{"compound": "NiSi2/AlN(0001)", "method": "r2SCAN", "interface energy per unit area [J/m²]": 1.89}